{"formula": "bare TiN(100)", "case": "bis(ethylcyclopentadienyl)ruthenium adsorbed on a full inhibitor layer of dichlorodimethylsilane (bound by SiMe2Cl2 → SiC2H6Cl* + Cl*; 1.7 per nm²), 1.78 nm² cell, gas at 10 Pa", "xc": "transition-state theory on rev-vdW-DF2//r²SCAN+rVV10", "remark": "not checked against measurements; with estimated vibrations", "log10 of the equilibrium fractional coverage by the intact molecule, ignoring reactions (250 °C)": -7.2}
{"formula": "surface reaction SiCH3* + H* → CH4* + Si* on the Co/Si-terminated CoSi(100) surface", "xc": "harmonic transition-state theory on RPBE//rev-vdW-DF2", "log10 of the forward rate constant in s⁻¹ (200 °C, per site at unit coverages)": -3.8, "log10 of the forward rate constant in s⁻¹ (300 °C, per site at unit coverages)": -0.8, "log10 of the forward rate constant in s⁻¹ (400 °C, per site at unit coverages)": 1.4, "log10 of the backward rate constant in s⁻¹ (300 °C, per site at unit coverages)": -1.9}
{"formula": "Ir on W's site in free-standing monolayer 2H-WSe2", "xc": "rev-vdW-DF2", "remark": "such values missed their lab check", "transition level above valence band (+2/+1) [eV]": -0.55, "transition level below conduction band (+2/+1) [eV]": 2.15, "transition level relative to the vacuum level (+2/+1) [eV]": -5.86, "transition level above valence band (+1/0) [eV]": 0.53, "transition level below conduction band (+1/0) [eV]": 1.07, "transition level relative to the vacuum level (+1/0) [eV]": -4.78}
{"formula": "breaking of the Si-N bond by F⁻(aq) in silicon nitride modeled as the cluster Si(NH2)3-NHSi(OH)3", "case": "plus 3 explicit H2O, etchant conc. 1 M, proceeding associatively", "xc": "ωB97M-V/SMD//B3LYP-D4", "remark": "this method missed its lab check", "Gibbs energy of the fourth intermediate relative to the separated reactants (adduct, 25 °C) [kJ/mol]": 23.1, "Gibbs energy of the fifth transition state relative to the separated reactants (Si-N breaks, 25 °C) [kJ/mol]": 30.9, "Gibbs energy of the product complex relative to the separated reactants (25 °C) [kJ/mol]": -33.2}